ScAuTe2 [R-3m] | SG4 | formation enthalpy -0.53 eV atom⁻¹
HfPtS3Te [P3m1], +4.5% uniaxial strain along [0001], other dimensions held | r²SCAN+rVV10 | conduction-band effective mass 0.67 mₑ
dolomite CaMgC2O6 [R-3], +0.8% uniaxial strain along [11-20] | DFT-PBEsol | theoretical E_g (direct) 5.487 eV
SrSb4 [P2_1/c] | DFT-PBEsol | θ_D from elastic constants 113.9 K
IrTeF [P3m1] | r²SCAN+D3(BJ) | reciprocal of the direction-averaged inverse hole effective mass 0.391 mₑ | Hill-averaged shear modulus G_H 30.31 GPa | isotropic Young's modulus in the Voigt–Reuss–Hill (VRH) scheme 78.17 GPa | elastic stiffness c11 169.5 GPa | elastic stiffness c12 64.22 GPa
SnTiBr6 [Fm-3m] | PBEsol+DMFT | largest persistent d-electron local moment in the paramagnet 0.000 μ_B | largest equal-time local magnetic moment of any d shell 1.342 μ_B
Eu2Zn7Al [P-4m2] | DFT-PBEsol (remark: doubtful: the k-mesh, or the interpolation on it, may be too coarse) | a 4.177 Å | c 10.63 Å
Rb2CsNbO4 [Aem2] | DFT (LDA) | conduction-band effective mass 0.54 mₑ
tetragonal calcium disilicide | HISS | electronic density of states near the Fermi level (within about 0.2 eV) 0.208 states/eV per atom
ordered Sn0.5Ge0.5Si2N4 [Pm], -1% uniaxial strain along [100] | HSE06@PBE | theoretical E_g (direct) 4.387 eV
TlGaF6 [R-3] | SCAN | theoretical E_g (direct) 3.610 eV
ordered Mg1.5Cd0.5SnO3 [P4mm] | r²SCAN+rVV10 | a 3.922 Å | c 12.51 Å | density 4.476 g/cm^3 | average nearest-neighbor distance ⟨d_NN⟩ 2.061 Å
ordered Ba0.25Ca0.75GeO3 [Pm] | rigid-ion Morse (force field) (remark: doubtful) | mean atomic volume 10.9 A^3/atom
Ta7Mo [P4/mmm] | SevenNet-0 (machine-learned potential) | softest optical mode frequency at q = 0 (negative if unstable) 61.25 cm-1
hexagonal gadolinium(III) oxide [P-3m1], +0.8% biaxial strain in the (11-20) plane | DFT-PBEsol | reciprocal of the direction-averaged inverse hole effective mass 1.013 mₑ | maximum spin magnetic moment on a single atom 6.778 μ_B | strain energy 0.876 meV per atom | direction-averaged in-plane stress σ_ip (positive for tension) 1.465 GPa
Fe2ZrSi2 [I4/mmm] | DFT (r2SCAN) (remark: doubtful: it includes the strain energy of another functional's geometry) | formation enthalpy -0.49 eV atom⁻¹
SnAt2 [P63mc] | RS-DDH | theoretical VBM–CBM gap 1.56 eV
ordered PbS0.25Se0.25Te0.5 [Pmmm] | TPSS (remark: doubtful: the gap is so narrow that the bands may be crossed or inverted) | theoretical VBM–CBM gap 0.14 eV
RuNi3Ti3Al [R3m] | DFT (r2SCAN) | mean atomic volume 13.6 A^3/atom
Cd6Cu [R-3] | DFT-PBEsol (remark: doubtful: it relaxed to a cell whose proportions differ from the given one's by over 8%) | electronic density of states near the Fermi level (within about 0.2 eV) 0.340 states/eV per atom
K2BaTa2O7 [I4/mmm] | r²SCAN+rVV10 (remark: doubtful: it includes the strain energy of another functional's geometry) | formation enthalpy -3.07 eV atom⁻¹
PbZn4Se5 [I-4m2] | PET-OMat-S (machine-learned potential) | formation enthalpy -0.61 eV atom⁻¹
ordered Cd0.75Hg0.25S [R3m], +3% biaxial strain in the (11-20) plane | TM | strong-absorption edge at α = 10 × 10⁴ cm⁻¹ 2.333 eV | reflectance R at λ = 589 nm 22.16 % | refractive index at a wavelength of 589 nm 2.720 | k (589 nm) 0.372 | refractive index at a wavelength of 193 nm 2.148 | k (193 nm) 1.634
Cd2HgTe3 [I4/mmm] | hybrid DFT (HSE06) | theoretical VBM–CBM gap 0.00 eV
Ni4CuIn [F-43m] | DFT-PBEsol | B_0 180 GPa
Nb5Mn [Cmmm] | DFT-PBEsol | mean atomic volume 16.3 A^3/atom
Mg2TaN3 [C2/c] | DFT-PBEsol | mean atomic volume 12.2 A^3/atom
wolframite-type nickel molybdate, -2% biaxial strain in the (001) plane | DFT-PBEsol | net magnetization 0.33 Bohr magnetons per atom
Sr2MnTaO6 [Fm-3m] | DFT (r2SCAN) (remark: doubtful: the cell is unstable against strain in DFT) | elastic stiffness c11 96.92 GPa | elastic stiffness c12 211.3 GPa | elastic stiffness c44 98.17 GPa
WZn7 [Fm-3m] | WC | electronic density of states near the Fermi level (within about 0.2 eV) 0.266 states/eV per atom
Li6Mn5SbO12 [C2/m] | PBE+U | formation enthalpy -2.12 eV atom⁻¹
UNi4In [F-43m] | DFT-PBEsol | electronic density of states near the Fermi level (within about 0.2 eV) 1.516 states/eV per atom | spin polarization P close to the Fermi level 25.19 % | maximum spin magnetic moment on a single atom 0.245 μ_B